DFT results

## zircon-type yttrium vanadate, vanadium-on-yttrium antisite
r²SCAN with HSE06 band edges results
zero-phonon energy for electron capture at a centre of charge +1: 2.32 eV
relaxation energy for electron capture in charge state +1: 0.79 eV
average phonon energy for electron capture in charge state +1: 79 meV
lower-bound Huang-Rhys factor for capture of an electron by the defect with charge +1: 10.0
classical barrier for electron capture by multiphonon emission at a center of charge +1: 0.75 eV
luminescence peak if a centre of charge +1 captures an electron radiatively: 1.54 eV